When K6MnSe4 [P63mc] (spins alternating (0001) planes) is calculated with PBE (remark: doubtful: it includes the strain energy of another functional's geometry), the total energy relative to the ferromagnetically initialized calculation is -1.99 meV per Mn atom.

When Mn5Ga3Al2 [C2/m] (no spin) is calculated with LDA (remark: doubtful: it includes the strain energy of another functional's geometry), the total energy relative to the ferromagnetically initialized calculation is 423.1 meV per Mn atom.

When ZnMnSeTe [R-3m] (no spin) is calculated with LDA (remark: doubtful), the total energy relative to the ferromagnetically initialized calculation is 518.0 meV per Mn atom.

When Mn2PCl [P3m1] (spins alternating (0001) planes) is calculated with RPBE+U (remark: doubtful: it includes the strain energy of another functional's geometry), the total energy relative to the ferromagnetically initialized calculation is 566.3 meV per Mn atom.

We ran PBE on Nb2MnB2 [P4/mbm] (no spin) (remark: doubtful: it includes the strain energy of another functional's geometry) and found that its total energy relative to the ferromagnetically initialized calculation is 13.29 meV per Mn atom.

We ran SCAN on Mn2Pt2GaBi [R3m] (no spin) (remark: doubtful: it includes the strain energy of another functional's geometry) and found that its total energy relative to the ferromagnetically initialized calculation is 2372 meV per Mn atom.

When LiMnSnO4 [Pmc21] (spins alternating (001) planes) is calculated with PW91 (remark: doubtful: it includes the strain energy of another functional's geometry), the total energy relative to the ferromagnetically initialized calculation is 3.06 meV per Mn atom.

We ran LDA+U on manganese selenate [Cmcm] (spins alternating (001) planes) (remark: doubtful: it includes the strain energy of another functional's geometry) and found that its total energy relative to the ferromagnetically initialized calculation is -50.03 meV per Mn atom.

We ran LDA on ScMn2AlC [P4/mmm] (no spin) (remark: doubtful: it includes the strain energy of another functional's geometry) and found that its total energy relative to the ferromagnetically initialized calculation is 22.37 meV per Mn atom.

We ran PBE on MgMn6Sn6 [P6/mmm] (spins alternating (10-11) planes) (remark: doubtful: it includes the strain energy of another functional's geometry) and found that its total energy relative to the ferromagnetically initialized calculation is 75.52 meV per Mn atom.

When HgMn3Te4 [P-3m1] (no spin) is calculated with PBEsol (remark: doubtful: it includes the strain energy of another functional's geometry), the total energy relative to the ferromagnetically initialized calculation is 293.2 meV per Mn atom.

When cubic potassium manganese fluoride (spins alternating (111) planes) is calculated with rev-vdW-DF2+U (remark: doubtful: it includes the strain energy of another functional's geometry), the total energy relative to the ferromagnetically initialized calculation is -12.78 meV per Mn atom.

We ran LDA on CdMn2O3 [C2/m] (no spin) (remark: doubtful: it includes the strain energy of another functional's geometry) and found that its total energy relative to the ferromagnetically initialized calculation is 479.4 meV per Mn atom.

We ran RPBE on YMn2Ge2C [P4/mmm] (no spin) (remark: doubtful: it includes the strain energy of another functional's geometry) and found that its total energy relative to the ferromagnetically initialized calculation is 32.11 meV per Mn atom.

When SrMn2As2 [P-3m1] (no spin) is calculated with WC (remark: doubtful: it includes the strain energy of another functional's geometry), the total energy relative to the ferromagnetically initialized calculation is 259.7 meV per Mn atom.

We ran PBEsol+U on BaSrMn2O6 [P-6m2] (spins alternating (0001) planes) (remark: doubtful: it includes the strain energy of another functional's geometry) and found that its total energy relative to the ferromagnetically initialized calculation is -121.5 meV per Mn atom.

We ran optB88-vdW on InScMn2O6 [P-3m1] (spins alternating (0001) planes) (remark: doubtful: it includes the strain energy of another functional's geometry) and found that its total energy relative to the ferromagnetically initialized calculation is -1.22 meV per Mn atom.

When manganese sulfate [Cmcm] (no spin) is calculated with r²SCAN, the total energy relative to the ferromagnetically initialized calculation is 3341 meV per Mn atom.

We ran BLYP on antiperovskite Mn3GaC (spins alternating (111) planes) (remark: doubtful: it includes the strain energy of another functional's geometry) and found that its total energy relative to the ferromagnetically initialized calculation is -10.02 meV per Mn atom.

When MnB4 [Pnnm] (no spin) is calculated with PBEsol (remark: doubtful: it includes the strain energy of another functional's geometry), the total energy relative to the ferromagnetically initialized calculation is 30.13 meV per Mn atom.

When antiperovskite Mn3PdN (spins alternating (111) planes) is calculated with r²SCAN (remark: doubtful: it includes the strain energy of another functional's geometry), the total energy relative to the ferromagnetically initialized calculation is 125.2 meV per Mn atom.

When Ba2Mn2OSe2F2 [I4/mmm] (spins alternating (101) planes) is calculated with LDA+U (remark: doubtful: it includes the strain energy of another functional's geometry), the total energy relative to the ferromagnetically initialized calculation is -100.8 meV per Mn atom.

When rhombohedral perovskite lanthanum manganite (no spin) is calculated with r²SCAN (remark: doubtful: it includes the strain energy of another functional's geometry), the total energy relative to the ferromagnetically initialized calculation is 1949 meV per Mn atom.

When ScMn6Sn6 [P6/mmm] (no spin) is calculated with PBE (remark: doubtful: it includes the strain energy of another functional's geometry), the total energy relative to the ferromagnetically initialized calculation is 641.9 meV per Mn atom.